First-principles data

[ωB97M-V//ωB97X-D3(BJ)] gaseous B(allyl)Cl, name: (allyl)chloroboron (remark: not checked against measurements): adiabatic ionization energy = 7.15 eV
[B2GP-PLYP-D3(BJ)//ωB97X-D3(BJ)] gaseous AlBrI, name: bromoiodoaluminium: adiabatic ionization energy = 7.31 eV
[PBE0-D3(BJ)//ωB97X-D3(BJ)] gaseous AlHBr, name: bromohydridoaluminium: adiabatic ionization energy = 7.42 eV
[ωB97M-V//ωB97X-D3(BJ)] gaseous SiH2I, name: iodosilyl radical: adiabatic ionization energy = 7.57 eV
[ωB97M-V//ωB97X-D3(BJ)] gaseous GeH2Cl2, name: dichlorogermane (remark: not checked against measurements): adiabatic ionization energy = 10.90 eV, adiabatic electron affinity = 0.98 eV, anion vertical detachment energy = 3.01 eV
[CCSD(T)//ωB97X-D3(BJ)] gaseous WH3, name: tungsten trihydride (remark: not checked against measurements; a ground state's spin is unsure): adiabatic ionization energy (the cation is rearranged) = 8.50 eV
[B2GP-PLYP-D3(BJ)//ωB97X-D3(BJ)] gaseous AlMe2(NEt2), name: (diethylamido)dimethylaluminium (remark: not checked against measurements): adiabatic ionization energy = 7.47 eV
[B2GP-PLYP-D3(BJ)//ωB97X-D3(BJ)] gaseous Co(tmeda), name: (tetramethylethylenediamine)cobalt (remark: not checked against measurements; a ground state's spin is unsure; an electronic state is unsure): adiabatic ionization energy = 3.83 eV, adiabatic electron affinity (the anion is in loosely held pieces) = 0.48 eV